| formula | symmetry | case | method | remark | result |
|---|---|---|---|---|---|
| ordered Hf$_{0.5}$Zr$_{0.5}$O$_{2}$ | Pc | lanthanum-fluorine pair (LaZr–FO), polar orthorhombic phase, Hf and Zr in alternate (001) planes, charge -1, spin 1/2, on the O site with 1 Hf and 2 Zr at a mean 2.11 Å, about C1 symmetry, nucleus: La with 7 O at 2.21 to 2.91 Å and 1 F at 2.45 Å, part of the defect, 4.02 Å from the atom with the most spin | r2SCAN on HSE06 geometries | this charge is never the stable one | spin-up minus spin-down electron count in the atom's Voronoi cell 0.002 electrons |
| alpha-cristobalite SiO$_{2}$ (101) surface carrying 4.9 × 10¹⁴ single silanols/cm² | - | band of the Si-O stretch of OH bonded to Si (mixed with the bend of OH bonded to Si; motion of the slab's own bonds; the lower in wavenumber of 2 such; one mode per cell) at the reacting site after the step O-MoCl4* + N2H4 → O-MoCl3(NHNH2)* + HCl (earlier: MoCl5 binds at O-H and loses Cl as HCl), in-plane cell area of 1.6 nm² | r2SCAN+rVV10 | such values missed their lab check in r2SCAN+rVV10; the product may have lower forms | vibrational frequency in the harmonic approximation 930 cm^-1 |
| cubic Y2O3 | Ia-3 | Al on Y's site next to Ca on Y's site, charge 0, spin 1/2, on the Y site with 6 O at a mean 2.28 Å and the Y site with 6 O at a mean 2.28 Å, about C1 symmetry, nucleus: O with 2 Y at 2.22 to 2.28 Å and 1 Ca at 2.37 Å, with the most spin | PBEsol on HSE06 geometries | a lower, rearranged state exists | ¹⁷O isotropic hyperfine coupling constant -21.8 MHz; electron–nuclear dipolar coupling constant T for ¹⁷O (A∥ = A$_{iso}$ + 2T) -87.9 MHz; ¹⁷O quadrupole coupling constant -10.3 MHz; spin-up minus spin-down electron count in the atom's Voronoi cell 0.604 electrons |
| added hydrogen atom in amorphous Cu$_{60}$Zr$_{40}$ | - | in one cell, at the highest saddle of the easiest endless path, with nearby atoms Cu 1.62, Zr 1.97, Zr 1.98, Zr 2.46 Å away | r2SCAN | a learned potential made the glass | H net atomic charge (Bader partitioning) -0.61 e; approximate partial molar volume of hydrogen (per atom) 2.9 Å3; max. host atom displacement (Cu moves most) 0.69 angstrom |
| gas-phase dissociative ionization e⁻ + Co(acac)(C2H4) → Co(C2H4)⁺ + acac + 2 e⁻ | - | acac: acetylacetonato | B2GP-PLYP-D3(BJ)//ωB97X-D3(BJ) | not checked against measurements; spin-contaminated | E$_{th}$ (thermochemical, 0 K) 10.32 eV |
| interstitial F in a stack of monoclinic HfO2(010) between TiN(001) electrodes with 7.5 more O per nm² | - | 2.4 Å inside the electrode from interface 1, 9.4×10¹³ per cm² | PBEsol | one site in one model; the defect moves or rebonds away from this site; includes a wider rearrangement of the stack; only its sign was checked against measurements | change in n-type Schottky barrier height, ΔSBH_n (positive with rising EWF) 0.02 eV |
| reaction Ir(cod)Cp(g) + 67/2 H2O2(g) → Ir(s) + 12 CO2(g) + CO(g) + 42 H2O(g) | - | cod: 1,5-cyclooctadiene | ωB97M-V with measured sublimation enthalpies | this method missed its lab check | heat of reaction at 298 K (ΔH) -108.88 eV |
| amorphous In-Ga-Zn oxide (In:Ga:Zn = 2:3:1) | - | In atom (bonded to 6 O; 3.94 Å from the defect) at an O vacancy (charge +2; the missing O was bonded to 2 In, 1 Ga and 1 Zn; nearest metals In at 2.3 Å, In at 2.6 Å, Zn at 2.7 Å, Ga at 2.7 Å and In at 3.4 Å) | LAK on r2SCAN geometries | such values missed their lab check, which had only other elements; a learned potential made the glass | quadrupole coupling constant C_Q of ¹¹⁵In 258 MHz |
| tetragonal ordered AlSb$_{0.5}$As$_{0.5}$ | P$\bar{4}$m2 | hydrogen substitutional on antimony (HSb), ordered alloy | r2SCAN+rVV10 with HSE06 band edges | - | ZPL of the conduction-band-to-defect transition (initial charge state +2) 0.96 eV; Franck–Condon relaxation energy on electron trapping by the +2 charge state 0.52 eV; mean phonon energy E$_{ph}$ for capture of an electron by the +2 charge state 19 meV; lower limit on the Huang–Rhys factor for electron capture by a center of charge +2 27.0; classical barrier height E$_{b}$ for radiationless electron capture at defect charge +2 0.09 eV; emission linewidth at room temperature for electron capture by the +2 charge state 0.39 eV |
| gas-phase reaction InH$_{2}$F + H$_{2}$ → InH$_{3}$ + HF | - | - | r2SCAN-D4//ωB97X-D3(BJ) | - | molar reaction enthalpy Δ$_{r}$H at T = 298 K 76.6 kJ/mol |
| wurtzite AlN | P6$_{3}$mc | vacancy-scandium pair (VN–ScAl), charge -1, spin 1, about Cs symmetry, nucleus: Sc with 3 N at 2.11 to 2.16 Å, part of the defect and with the most spin | HSE06 | transition-metal guests' couplings missed their lab check; the orbital term is left out, and may be large | A(⁴⁵Sc) principal value of smallest magnitude 0.62 MHz; ⁴⁵Sc A-tensor principal component of intermediate magnitude 9.05 MHz; largest-magnitude principal ⁴⁵Sc HFCC 21.5 MHz; ⁴⁵Sc hyperfine A$_{iso}$ (core-polarization term) -38.9 MHz |
| amorphous In-Ga-O with In:Ga = 1:2 | - | O atom (bonded to 1 In and 2 Ga at 1.84 to 2.14 Å), quenched, defect-free, sample ID 3 | r2SCAN with semicore states | such values missed their lab check; a learned potential made the glass | nuclear quadrupole coupling constant C_Q of ¹⁷O 5.67 MHz |